Simulation summary

SiHF adsorbed on Si/Ti-terminated Ti5Si3(0001) was studied in rev-vdW-DF2 (remark: the program warned about an electronic state), where its shortest interfacial F–Ti bond, adsorbate F to surface Ti equals 2.13 Å, its shortest interfacial Si–Ti bond, adsorbate Si to surface Ti equals 2.43 Å, its shortest interfacial H–Ti bond, adsorbate H to surface Ti equals 2.02 Å, its intramolecular F–Si bond length of the adsorbed species equals 1.77 Å and its intramolecular Si–H bond length of the adsorbed species equals 1.58 Å.
GeH4 on unpassivated, bare Co(0001) (coverage 1.19 per nm², reacted: split into GeH (on Co) and 3 × H (on Co), 3 Ge-H bonds opened) was studied in r2SCAN+rVV10, where its net atomic (Bader) charge on the original adsorbate atoms equals -0.92 e, its work function change upon adsorption equals -0.50 eV and its absolute Hirshfeld spin moment of the adsorbate equals 0.21 μ_B.